Simulation summary

With PBE, we obtain for TiTaC₂ (R-3m, no. 166) a density of states within about 0.2 eV of the Fermi level of 0.301 states/eV per atom and a mean Fermi velocity of 6.623 10⁵ m/s.

Calculations on GeSi₄C₅ (R3m, no. 160) with optB88-vdW yield a density of states within about 0.2 eV of the Fermi level of 0.162 states/eV per atom.

With optB88-vdW, we obtain for NbReS₂Se₂ (P-6m2, no. 187) ((0001)-plane biaxial strain: +1.5%) a density of states within about 0.2 eV of the Fermi level of 0.749 states/eV per atom, an energy relative to the unstrained cell of 6.203 meV/atom and a mean in-plane stress, positive in tension of 3.182 GPa.

Calculations on SnWSe4 (P2/m) with LDA yield a density of states within about 0.2 eV of the Fermi level of 0.399 states/eV per atom.